Simulation summary

Within PBE0-D3(BJ)//ωB97X-D3(BJ), the gas-phase ion-pair process e⁻ + TaCl(OH) → TaCl⁺ + OH⁻ + e⁻ (remark: not checked against measurements; a ground state's spin is unsure) is found to have a thermochemical threshold energy at 0 K of 11.40 eV. A freestanding 1.11 nm thick membrane with (0001) surface orientation, made of MoP [P-6m2] (7 atomic layers, Mo-terminated on both sides, ordered H adlayer of 5.5 atoms/nm² on the top surface) was studied in RPBE on rescaled r2SCAN geometries (remark: not checked against measurements), where its adsorption energy per H atom (against ½ H2, negative if bound, without zero-point energy) equals -0.67 eV. Within r2SCAN meta-GGA, a Ga atom (bonded to 4 O; 3.95 Å from the defect) at an O vacancy (charge 0; the missing O was bonded to 1 In and 2 Ga; nearest metals Ga at 1.6 Å, Ga at 1.7 Å, In at 2.0 Å, Ga at 3.0 Å and Ga at 3.3 Å) in amorphous indium gallium zinc oxide with an atomic ratio of In:Ga:Zn = 1:4:1 (remark: such values missed their lab check; a learned potential made the glass) is found to have a quadrupole coupling C_Q of ⁷¹Ga of 17.7 MHz and a field-gradient asymmetry η of 0.69. Within RPBE ΔSCF on r2SCAN+rVV10 geometries, an O atom (bonded to 2 Si of the surface) of reacted N2O (split into N2 (on Co) and O (on Si)) on adsorbate-free (111) surface of CoSi₂ with Si/Co/Si as its top three atomic layers (θ = 0.91 nm⁻²) (remark: not checked against measurements; other products may be lower) is found to have a core-level O 1s binding-energy shift (relative to O bonded to N in gaseous N2O, after adding the adsorbate-free surface's work function) of -6.29 eV. the aqueous cleavage of the Si-O bond of Si(OH)-O at a corner of the prism Si6O9, on the edge between its two triangles, whose other corners bear H (a cluster model of SiO2) by acid hydrolysis with H3O⁺ (plus 3 explicit H2O, etchant conc. 1 M, proceeding associatively) was studied in PBE0-D3(BJ)/SMD//B3LYP-D4 (remark: this method missed its lab check; probably too high, as the hydronium must stay beside the bond), where its Gibbs energy of the reactant complex relative to the separated reactants (25 °C) equals 28.4 kJ/mol, its Gibbs energy of the first transition state relative to the separated reactants (Si-O forms, 25 °C) equals 79.6 kJ/mol, its Gibbs energy of the first intermediate relative to the separated reactants (adduct, 25 °C) equals 78.0 kJ/mol, its Gibbs energy of the second transition state relative to the separated reactants (H transfer, 25 °C) equals 99.6 kJ/mol, its Gibbs energy of the second intermediate relative to the separated reactants (adduct, 25 °C) equals 100.6 kJ/mol and its Gibbs energy of the product complex relative to the separated reactants (25 °C) equals 36.6 kJ/mol. The C_Si–In_Si complex in diamond cubic Si [Fd-3m] (global-minimum configuration found for each charge state) was studied in HSE06 hybrid DFT, where its lowest principal value of the elastic dipole (positive if it expands the crystal) (charge 0) equals -13.1 eV, its middle principal value of the elastic dipole (positive if it expands the crystal) (charge 0) equals -6.6 eV and its highest principal value of the elastic dipole (positive if it expands the crystal) (charge 0) equals -2.9 eV. Within ωB97X-D3(BJ), the transition state of the gas-phase ligand exchange TaF5 + Si2H6 → TaHF4 + SiH3SiH2F (singlet path) is found to have a Si-F distance (forming bond) of 1.90 Å and a Si-F Mayer bond order (forming bond) of 0.50. the reactant complex of the gas-phase reaction Ru(cyclo[CHCHCHCHN])(EtCp) + Si(OH)(NH2)3 → Ru(cyclo[CHCHCHCHN])(OSi(NH2)3) + EtCpH (singlet; second reactant: a molecular model of a silanol on nitride; surface modeled: silicon nitride; EtCpH: 1-ethylcyclopentadiene) was studied in ωB97X-D3(BJ), where its H-C distance (bond that the reaction forms) equals 3.12 Å and its H-C Mayer bond order (bond that the reaction forms) equals 0.00. O at the asymmetric grain boundary (Σ75, 52.2°, (3 -4 0)/(2 -11 10)) in face-centered cubic Rh (lowest-energy decoration found, 3.69 solute atoms per nm²) was studied in r2SCAN meta-GGA (remark: the solute changed the boundary's structure; a lower structure may exist), where its shortest O-Rh distance equals 1.96 Å, its mean Bader charge of the O solute atoms equals -0.88 e and its mean Voronoi volume of the O solute atoms equals 11.8 Å³. Within r2SCAN + T-matrix and Boltzmann transport, the As_Al defect in wurtzite AlN [P6₃mc] (electrically neutral, 1x10^20 defects/cc) (remark: this method missed its lab check) is found to have a lattice thermal conductivity at 300 K (perpendicular to c) of 120 W/(m K) and a lattice thermal conductivity at 300 K (along c) of 116 W/(m K). Within harmonic transition-state theory on RPBE//rev-vdW-DF2, the reaction H2O* + O* → 2 OH* on Si-terminated PtSi(011) (axes b < a < c) (remark: the surface itself rearranges) is found to have a log10 of the forward rate constant in s⁻¹ (200 °C, per site at unit coverages) of 12.8, a log10 of the forward rate constant in s⁻¹ (300 °C, per site at unit coverages) of 12.8 and a log10 of the forward rate constant in s⁻¹ (400 °C, per site at unit coverages) of 12.7. Within r2SCAN with HSE06 band edges, the W_Si defect in zinc-blende GeSi [F-43m] (at the chemical-potential limit giving the lowest formation energy, Δμ(W) = -0.93 eV, Δμ(Si) = 0 eV (elemental references)) (remark: the defect may not keep this charge in a larger cell; not checked against measurements) is found to have a formation energy with Fermi level at valence band top (charge -2) of 7.00 eV. the gas-phase reaction Hf(MeCp)(OiPr)3 → Hf(MeCp)H(OiPr)2 + Me2CO was studied in r2SCAN-D4//PBE0-D3(BJ) (remark: not checked against measurements; the saddle lies below the separated products), where its activation enthalpy at 298 K (one step) equals 189.3 kJ/mol. Within LAK on r2SCAN geometries, an In atom (bonded to 6 O at 2.13 to 2.65 Å) in amorphous indium gallium zinc oxide with an atomic ratio of In:Ga:Zn = 2:1:1 (defect-free, melt-quenched sample 6) (remark: such values missed their lab check, which had only other elements; a learned potential made the glass) is found to have a quadrupole coupling C_Q of ¹¹⁵In of -128 MHz. Within ωB97M-V//PBE0-D3(BJ), the gas-phase reaction BiH2(SiMe3) → BiH + SiHMe3 (remark: not checked against measurements; spin-orbit coupling is treated only roughly) is found to have a reaction enthalpy at 298 K of 37.8 kJ/mol, a Gibbs energy of reaction at 298 K and 1 bar of 2 kJ/mol, a Gibbs energy of reaction at 500 K and 1 bar of -24 kJ/mol and a Gibbs energy of reaction at 700 K and 1 bar of -48 kJ/mol. Within r2SCAN meta-GGA, an O atom (bonded to 4 In; 3.09 Å from the defect) at interstitial H (charge +1; as a hydroxyl; nearest metals In at 2.6 Å, In at 2.7 Å, In at 2.8 Å, Ga at 3.0 Å and In at 3.2 Å) in amorphous In-Ga-Zn oxide (In:Ga:Zn = 10:1:1) (remark: such values missed their lab check; a learned potential made the glass) is found to have a quadrupole coupling C_Q of ¹⁷O of 2.27 MHz and a field-gradient asymmetry η of 0.87.